Calculated properties

| compound | space group | system | method | remark | result |
|---|---|---|---|---|---|
| intermetallic Ti5Ru6Al | Immm | - | r²SCAN+SOC | - | density of states within about 0.4 eV of the Fermi energy 0.311 states/eV per atom |
| Cd3SeTe2 | Cm | - | r²SCAN-L | - | calculated maximum bandgap in the neighbourhood of the Fermi energy 0.869 eV; calculated E_gap (HOMO-LUMO) 0.869 eV |
| Cd3PbSe2Te2 | Pm | neutral point defect Se_i, 32-atom host supercell, chemical potentials taken from the elemental phases | r²SCAN | - | defect formation energy 0.85 eV |
| Ba3MgY3Se8 | R-3m | - | HSE | - | density of states within about 0.4 eV of the Fermi energy 0.203 states/eV per atom |
| ScIn2Hf4N7 | C2/m | Pb substituting for In, 1 in 4 | r²SCAN+SOC | - | density of states within about 0.4 eV of the Fermi energy 0.178 states/eV per atom |
| CSSc2 | R-3m | neutral point defect V_S, periodic cell with 28 atoms | GGA-PBEsol | - | density of states within about 0.4 eV of the Fermi energy 0.219 states/eV per atom |
| intermetallic MnFeCo2 | I-4m2 | - | GGA-PBEsol | doubtful | elastic stiffness constant C13 134.8 GPa; elastic stiffness constant C33 282.6 GPa; elastic stiffness constant C44 188.8 GPa; highest spin magnetic moment among all atomic sites 2.253 μB; isotropic Poisson ratio (VRH) 0.215 |
| PdF4 (palladium fluoride) | - | (100)-cut slab, thickness of about 12 Å, with substitution of the outermost F by Br | HISS | - | calculated lowest direct bandgap 1.454 eV |
| intermetallic Ni3Fe (100) surface | P4/nmm | film 4.9 angstroms in thickness | GGA-PBEsol | - | magnetization M 1.22 μB/atom |
| La2ScGe2 (lanthanum scandium germanide) | P4/mbm | neutral point defect Ge_i, 30-atom host supercell, chemical potentials taken from the elemental phases | GGA-PBEsol | - | defect formation energy -0.42 eV |
| ordered In0.5Ga0.5Se | P3m1 | - | r²SCAN+rVV10 | - | calculated maximum bandgap in the neighbourhood of the Fermi energy 0.863 eV; calculated E_gap (HOMO-LUMO) 0.863 eV |
| Y3SbO7 | Cmcm | Bi substituting for Sb, 1 in 4 | r²SCAN | doubtful | energy of substitution 2.90 eV |